GeSi2 (Imma, orthorhombic), uniaxial [010] strain of +1% / HSE06 / theoretical direct band gap: 1.496 eV